Calculated properties

Formula  System  Method  Remark  log10(k/s⁻¹) for barrier crossing from the adsorbed state at 25 °C  log10(k/s⁻¹) for barrier crossing from the adsorbed state at 250 °C  log10(k/s⁻¹) for barrier crossing from the adsorbed state at 600 °C
amorphous SiO2 surface with 1.4 free OH/nm²  etch step (*O)Si(OH)3 + H2O(g) + H2O(g) → *OH + H2O(g) + Si(OH)4(g) (H2O breaking the last Si-O back bond, with a second H2O as the proton's relay; once the site has reacted with 2 H2O), at the Si that starts bonded to O at 1.62, O at 1.63, O at 1.63 and O at 1.64 Å, whose 1.64 Å bond breaks, 1.45 nm² cell  transition-state theory on rev-vdW-DF2//r2SCAN+rVV10  r2SCAN+rVV10 missed its lab check on barriers; a higher saddle may lie on the way; one patch of a glass that a learned potential made; one site of one small amorphous model; the barrier may be largely the molecule's release from another site; the products lie above the transition state; the surface is metastable, as it has a lower form  -21.7  -6.7  1.2